DFT results

rhombohedral Al3 Hf2 Mn1 (R-3m) was studied in r2SCAN+DMFT at 600 K with a fixed double counting, where its resistivity change with the assumed scattering rate scaled by 0.1 equals 30 % and its electronic contribution to the thermal conductivity of the paramagnetic phase at 600 K (DMFT) equals 12.3 W/mK.
Within r2SCAN+DMFT at 600 K with a fixed double counting, orthorhombic Ge1 Mn2 Ni5 (Pbam) is found to have a resistivity change with the assumed scattering rate scaled by 0.1 of 19 %, a DMFT power factor in the paramagnetic state at 600 K of 0.0 μW/(cm K²) and an electronic contribution to the thermal conductivity of the paramagnetic phase at 600 K (DMFT) of 11.7 W/mK.
orthorhombic Cr1 Mn1 P2 (Pmc21) was studied in r2SCAN+DMFT at 600 K with a fixed double counting, where its resistivity change with the assumed scattering rate scaled by 0.1 equals 6 % and its electronic contribution to the thermal conductivity of the paramagnetic phase at 600 K (DMFT) equals 7.5 W/mK.
3R-AgNiO2 was studied in r2SCAN+DMFT at 600 K, where its resistivity change with the assumed scattering rate scaled by 0.1 equals 18 % and its electronic contribution to the thermal conductivity of the paramagnetic phase at 600 K (DMFT) equals 6.5 W/mK.
Within PBEsol+DMFT at 600 K, tetragonal Ba2 La1 Mn2 O7 (I4/mmm) is found to have a resistivity change with the assumed scattering rate scaled by 0.1 of 7 %, an electronic contribution to the thermal conductivity of the paramagnetic phase at 600 K (DMFT) of 1.4 W/mK and a DMFT power factor in the paramagnetic state at 600 K of 0.0 μW/(cm K²).